First-principles data

Task: estimate the PBEsol result for CdZn4Se2Te3 in R3m (uniaxial strain ε = +1% along [1-100]).
Answer: lowest q = 0 optical phonon frequency ν_opt (minus sign if imaginary) 25.00 cm-1

Task: estimate the PET-OMat-S (machine-learned potential) result for TaNiAl in Imma (lattice fixed to that of TaAgAl).
Answer: lowest q = 0 optical phonon frequency ν_opt (minus sign if imaginary) 32.55 cm-1

Task: estimate the PBEsol result for SrNiZnAl2 in I4mm.
Answer: lowest q = 0 optical phonon frequency ν_opt (minus sign if imaginary) 119.5 cm-1

Q: What does r²SCAN+D3(BJ) give for TiAs2O6H2 in P-3?
A: The lowest q = 0 optical phonon frequency ν_opt (minus sign if imaginary) is 100.8 cm-1, the average high-frequency dielectric constant is 3.965, the static refractive index n(0) averaged over directions is 1.991 and the Δn (ne − no) is -0.169.

Q: What does PBEsol give for CrCuTe4 in P2/m (+3% biaxial strain in the (100) plane, other dimensions held)?
A: The lowest q = 0 optical phonon frequency ν_opt (minus sign if imaginary) is 48.49 cm-1.

Q: What does r2SCAN give for In2Al2PSb2As in C2 (lattice fixed to that of Ga2Al2PSb2As)?
A: The lowest q = 0 optical phonon frequency ν_opt (minus sign if imaginary) is 49.20 cm-1.

Task: estimate the PBEsol result for wurtzite BeTe in P63mc (at 2 GPa).
Answer: lowest q = 0 optical phonon frequency ν_opt (minus sign if imaginary) 64.36 cm-1, mean phonon thermal conductivity κph at a temperature of 300 K 74.22 W/m-K, basal-plane (⊥ c) lattice thermal conductivity at T = 300 K 75.63 W/m-K, c-axis component of the lattice thermal conductivity tensor at 300 K 71.40 W/m-K and average κL at 300 K (isotopically pure) 135.2 W/m-K

Q: What does rVV10 give for BiSb3S6 in Cm (at p = 1.5 GPa)?
A: The lowest q = 0 optical phonon frequency ν_opt (minus sign if imaginary) is 49.51 cm-1.

Task: estimate the r2SCAN result for SrCuSeF in P4/nmm (uniaxial strain ε = -2% along [110]).
Answer: lowest q = 0 optical phonon frequency ν_opt (minus sign if imaginary) 41.81 cm-1

Task: estimate the r2SCAN result for rutile HfO2 in P42/mnm.
Answer: lowest q = 0 optical phonon frequency ν_opt (minus sign if imaginary) 99.78 cm-1, mean phonon thermal conductivity κph at a temperature of 300 K 27.24 W/m-K, basal-plane (⊥ c) lattice thermal conductivity at T = 300 K 23.28 W/m-K, c-axis component of the lattice thermal conductivity tensor at 300 K 35.17 W/m-K and average κL at 300 K (isotopically pure) 27.41 W/m-K
In the lab, HfO2 (phase not stated) shows a thermal conductivity of 1.67 W/(m K) (311 K) and a thermal conductivity of 1.14 W/(m K) (298 to 698 K).

Task: estimate the HSE06 result for dimanganese boride in I4/mcm (-1% (100) biaxial strain).
Answer: lowest q = 0 optical phonon frequency ν_opt (minus sign if imaginary) 54.80 cm-1

Task: estimate the PBEsol result for CoSc2 in I4/mcm.
Answer: lowest q = 0 optical phonon frequency ν_opt (minus sign if imaginary) 98.32 cm-1

Q: What does r2SCAN give for CaIn2TiO6 in R3 (at 3 GPa)?
A: The lowest q = 0 optical phonon frequency ν_opt (minus sign if imaginary) is 131.9 cm-1, the average high-frequency dielectric constant is 4.528, the static refractive index n(0) averaged over directions is 2.128 and the Δn (ne − no) is -0.081.

Task: estimate the HSE06 result for La2AgAl7 in P4mm.
Answer: lowest q = 0 optical phonon frequency ν_opt (minus sign if imaginary) 61.38 cm-1

Q: What does rVV10 give for Nb2S in P4/nmm (uniaxial strain ε = +1% along [110])?
A: The lowest q = 0 optical phonon frequency ν_opt (minus sign if imaginary) is 64.91 cm-1.

Task: estimate the PBEsol result for Pb3Sn3SeS5 in Cm (+1.5% (100) biaxial strain).
Answer: lowest q = 0 optical phonon frequency ν_opt (minus sign if imaginary) 42.78 cm-1

Task: estimate the PBEsol+D3(BJ) result for CO2 in R-3m (at 6 GPa).
Answer: lowest q = 0 optical phonon frequency ν_opt (minus sign if imaginary) 250.9 cm-1

Q: What does PET-MAD-S 1.6 (machine-learned potential) give for ordered PbGe0.25Sn0.75 in Cmm2 (uniaxial strain ε = +3.6% along [001])?
A: The lowest q = 0 optical phonon frequency ν_opt (minus sign if imaginary) is 20.63 cm-1.

Task: estimate the r2SCAN result for Pb4SnTe5 in R-3m (-3% (0001) biaxial strain).
Answer: lowest q = 0 optical phonon frequency ν_opt (minus sign if imaginary) -28.01 cm-1

Q: What does PBEsol give for HfZr3Zn2 in P4mm?
A: The lowest q = 0 optical phonon frequency ν_opt (minus sign if imaginary) is 75.14 cm-1.

Task: estimate the PET-OMAD-S (machine-learned potential) result for La2Ru2GeSi in P4mm (at p = 8 GPa).
Answer: lowest q = 0 optical phonon frequency ν_opt (minus sign if imaginary) 88.97 cm-1

Q: What does r2SCAN give for NbPt2 in Immm (+3% strain along [010], no Poisson relaxation)?
A: The lowest q = 0 optical phonon frequency ν_opt (minus sign if imaginary) is 93.75 cm-1.

Q: What does LDA give for zirconium trisulfide in P21/m (uniaxial strain ε = -2% along [100])?
A: The lowest q = 0 optical phonon frequency ν_opt (minus sign if imaginary) is 63.82 cm-1.

Task: estimate the HSE06 result for Mg2La2Pd in I4/mmm (-1.5% (001) biaxial strain).
Answer: lowest q = 0 optical phonon frequency ν_opt (minus sign if imaginary) 52.05 cm-1